Calculated properties

compound; system; theory; remark; segregation energy from an interstitial site in bulk Ir (negative if bound) [eV]
H at the Σ3 (111)[1-10] symmetric tilt grain boundary in fcc Ir; most stable interstitial site, one solute atom per 0.77 nm²; DFT-r2SCAN; this method missed its lab check; -0.01